Calculated properties

[transition-state theory with Eckart tunneling on ωB97M-V//ωB97X-D3(BJ)] gas-phase reaction Ru(acac)2(CO) + C6H5OH → RuH(OC6H5)(acac)2(CO), second reactant: a molecular model of a phenolic hydroxyl; surface modeled: an oxidised carbon mask, or a resist; acac: acetylacetonate (remark: not checked against measurements; in ωB97M-V at 300 °C it's limited by the product's own Gibbs energy, so only an upper bound; a species has a lower, rearranged form; needs a change of spin, so may be far slower; a path in another spin may be far faster; the path may end in a higher isomer of the product; a species is a high-lying triplet, not what would really form): log10 k_HPL (singlet pathway, T = 100 °C, k in cm³/molecule/s) = -39.5, log10 k_HPL (singlet pathway, T = 200 °C, k in cm³/molecule/s) = -34.1, log10 k_HPL (singlet pathway, T = 300 °C, k in cm³/molecule/s) = -30.6, log10 k_HPL (singlet pathway, T = 400 °C, k in cm³/molecule/s) = -28.1
[transition-state theory with Eckart tunneling on PBE0-D3(BJ)//ωB97X-D3(BJ)] the gas-phase silylation Pt(acac)2 + SiHCl3 → Pt(SiCl3)(acac) + Hacac, Hacac: acetylacetone (enol), acac: acetylacetonate (remark: not checked against measurements): common logarithm of the high-pressure limiting rate coefficient in cm³ molecule⁻¹ s⁻¹ at 100 °C = -28.6, common logarithm of the high-pressure limiting rate coefficient in cm³ molecule⁻¹ s⁻¹ at 200 °C = -25.7, common logarithm of the high-pressure limiting rate coefficient in cm³ molecule⁻¹ s⁻¹ at 300 °C = -23.8, common logarithm of the high-pressure limiting rate coefficient in cm³ molecule⁻¹ s⁻¹ at 400 °C = -22.4